Computed values

an isolated pair of neutral Kr and Sr atoms, lowest electronic state found, relative to the separate atoms by scalar-relativistic MP2 (remark: not checked against measurements) -> energy relative to the separated atoms at R = 0.3 Å 8704.7 eV, energy relative to the separated atoms at R = 0.35 Å 5875.0 eV, energy relative to the separated atoms at R = 0.4 Å 4071.1 eV, energy relative to the separated atoms at R = 0.45 Å 2944.3 eV, energy relative to the separated atoms at R = 0.5 Å 2197.9 eV, energy relative to the separated atoms at R = 0.6 Å 1180.2 eV
lithium–barium neutral-atom pair in isolation, lowest electronic state found, relative to the separated-atom limit by scalar-relativistic LDA (remark: not checked against measurements) -> energy relative to the separated atoms at R = 0.35 Å 964.3 eV, energy relative to the separated atoms at R = 0.4 Å 700.8 eV, energy relative to the separated atoms at R = 0.45 Å 525.1 eV, energy relative to the separated atoms at R = 0.5 Å 400.9 eV, energy relative to the separated atoms at R = 0.6 Å 240.6 eV, energy relative to the separated atoms at R = 0.7 Å 149.4 eV
nitrogen–strontium neutral-atom pair in isolation, lowest electronic state found, relative to the separated-atom limit by scalar-relativistic PBE0 (remark: not checked against measurements) -> energy relative to the separated atoms at R = 0.45 Å 780.1 eV, energy relative to the separated atoms at R = 0.5 Å 580.2 eV, energy relative to the separated atoms at R = 0.6 Å 339.6 eV, energy relative to the separated atoms at R = 0.7 Å 203.7 eV, energy relative to the separated atoms at R = 0.8 Å 120.8 eV, energy relative to the separated atoms at R = 0.9 Å 71.02 eV
an isolated pair of neutral Ca and Au atoms, lowest electronic state found, relative to the separate atoms by scalar-relativistic r2SCAN (remark: not checked against measurements) -> energy relative to the separated atoms at R = 0.7 Å 694.7 eV, energy relative to the separated atoms at R = 0.8 Å 409.6 eV, energy relative to the separated atoms at R = 0.9 Å 249.1 eV, energy relative to the separated atoms at R = 1 Å 155.9 eV, energy relative to the separated atoms at R = 1.1 Å 99.43 eV, energy relative to the separated atoms at R = 1.2 Å 63.83 eV
lithium–potassium neutral-atom pair in isolation, lowest electronic state found, relative to the separated-atom limit by scalar-relativistic PBE0 (remark: not checked against measurements) -> energy relative to the separated atoms at R = 2 Å 1.168 eV, energy relative to the separated atoms at R = 2.2 Å 0.568 eV, energy relative to the separated atoms at R = 2.4 Å 0.118 eV, energy relative to the separated atoms at R = 2.6 Å -0.209 eV, energy relative to the separated atoms at R = 2.8 Å -0.430 eV
bromine–rubidium neutral-atom pair in isolation, lowest electronic state found, relative to the separated-atom limit by scalar-relativistic Hartree-Fock (remark: not checked against measurements) -> energy relative to the separated atoms at R = 0.7 Å 655.8 eV, energy relative to the separated atoms at R = 0.8 Å 406.9 eV, energy relative to the separated atoms at R = 0.9 Å 267.7 eV, energy relative to the separated atoms at R = 1 Å 182.0 eV, energy relative to the separated atoms at R = 1.1 Å 125.0 eV, energy relative to the separated atoms at R = 1.2 Å 86.71 eV
an isolated pair of neutral Ne and Re atoms, lowest electronic state found, relative to the separate atoms by scalar-relativistic Hartree-Fock (remark: not checked against measurements; lacks spin-orbit coupling, which matters here) -> energy relative to the separated atoms at R = 1.5 Å 11.37 eV, energy relative to the separated atoms at R = 1.6 Å 7.753 eV, energy relative to the separated atoms at R = 1.8 Å 3.856 eV, energy relative to the separated atoms at R = 2 Å 2.110 eV, energy relative to the separated atoms at R = 2.2 Å 1.242 eV, energy relative to the separated atoms at R = 2.4 Å 0.759 eV
an isolated pair of neutral N and Y atoms, lowest electronic state found, relative to the separate atoms by scalar-relativistic Hartree-Fock (remark: not checked against measurements) -> energy relative to the separated atoms at R = 1 Å 41.47 eV, energy relative to the separated atoms at R = 1.1 Å 24.02 eV, energy relative to the separated atoms at R = 1.2 Å 13.65 eV, energy relative to the separated atoms at R = 1.3 Å 7.514 eV, energy relative to the separated atoms at R = 1.4 Å 3.899 eV, energy relative to the separated atoms at R = 1.5 Å 1.808 eV
an isolated pair of neutral Be and Tl atoms, lowest electronic state found, relative to the separate atoms by scalar-relativistic ωB97M-V (remark: not checked against measurements; lacks spin-orbit coupling, which matters here) -> energy relative to the separated atoms at R = 0.7 Å 197.9 eV, energy relative to the separated atoms at R = 0.8 Å 122.1 eV, energy relative to the separated atoms at R = 0.9 Å 77.09 eV, energy relative to the separated atoms at R = 1 Å 49.97 eV, energy relative to the separated atoms at R = 1.1 Å 33.17 eV, energy relative to the separated atoms at R = 1.2 Å 22.39 eV
homonuclear pair of neutral vanadium atoms in isolation, lowest electronic state found, relative to the separated-atom limit by scalar-relativistic MP2 (remark: not checked against measurements) -> energy relative to the separated atoms at R = 0.25 Å 6186.0 eV, energy relative to the separated atoms at R = 0.3 Å 3980.1 eV, energy relative to the separated atoms at R = 0.35 Å 2659.5 eV, energy relative to the separated atoms at R = 0.4 Å 1852.3 eV, energy relative to the separated atoms at R = 0.45 Å 1341.7 eV, energy relative to the separated atoms at R = 0.5 Å 999.7 eV
an isolated pair of neutral O and La atoms, lowest electronic state found, relative to the separate atoms by scalar-relativistic Hartree-Fock (remark: not checked against measurements) -> energy relative to the separated atoms at R = 1.2 Å 17.43 eV, energy relative to the separated atoms at R = 1.3 Å 7.439 eV, energy relative to the separated atoms at R = 1.4 Å 1.627 eV, energy relative to the separated atoms at R = 1.5 Å -1.707 eV
an isolated pair of neutral Ar and Br atoms, lowest electronic state found, relative to the separate atoms by scalar-relativistic r2SCAN (remark: not checked against measurements) -> energy relative to the separated atoms at R = 0.5 Å 1214.4 eV, energy relative to the separated atoms at R = 0.6 Å 681.5 eV, energy relative to the separated atoms at R = 0.7 Å 420.2 eV, energy relative to the separated atoms at R = 0.8 Å 275.5 eV, energy relative to the separated atoms at R = 0.9 Å 185.0 eV, energy relative to the separated atoms at R = 1 Å 124.4 eV
hydrogen–cobalt neutral-atom pair in isolation, lowest electronic state found, relative to the separated-atom limit by scalar-relativistic r2SCAN (remark: not checked against measurements; r2SCAN's free Co atom has a configuration that isn't the lowest in CCSD(T)) -> energy relative to the separated atoms at R = 0.35 Å 172.1 eV, energy relative to the separated atoms at R = 0.4 Å 118.0 eV, energy relative to the separated atoms at R = 0.45 Å 82.72 eV, energy relative to the separated atoms at R = 0.5 Å 59.22 eV, energy relative to the separated atoms at R = 0.6 Å 31.76 eV, energy relative to the separated atoms at R = 0.7 Å 17.52 eV
silicon–indium neutral-atom pair in isolation, lowest electronic state found, relative to the separated-atom limit by scalar-relativistic ωB97M-V (remark: not checked against measurements) -> energy relative to the separated atoms at R = 0.25 Å 7421.3 eV, energy relative to the separated atoms at R = 0.3 Å 4934.3 eV, energy relative to the separated atoms at R = 0.35 Å 3435.4 eV, energy relative to the separated atoms at R = 0.4 Å 2419.6 eV, energy relative to the separated atoms at R = 0.45 Å 1739.7 eV, energy relative to the separated atoms at R = 0.5 Å 1282.3 eV
bromine–lanthanum neutral-atom pair in isolation, lowest electronic state found, relative to the separated-atom limit by scalar-relativistic CCSD(T) (remark: not checked against measurements) -> energy relative to the separated atoms at R = 1 Å 244.4 eV, energy relative to the separated atoms at R = 1.1 Å 167.5 eV, energy relative to the separated atoms at R = 1.2 Å 116.1 eV, energy relative to the separated atoms at R = 1.3 Å 80.53 eV, energy relative to the separated atoms at R = 1.5 Å 37.19 eV, energy relative to the separated atoms at R = 1.6 Å 24.48 eV
zirconium–lanthanum neutral-atom pair in isolation, lowest electronic state found, relative to the separated-atom limit by scalar-relativistic r2SCAN (remark: not checked against measurements; r2SCAN's free Zr atom has a configuration that isn't the lowest in CCSD(T); r2SCAN's free La atom has a configuration that isn't the lowest in CCSD(T)) -> energy relative to the separated atoms at R = 1.8 Å 6.179 eV, energy relative to the separated atoms at R = 2 Å 0.247 eV, energy relative to the separated atoms at R = 2.2 Å -1.832 eV, energy relative to the separated atoms at R = 2.4 Å -2.490 eV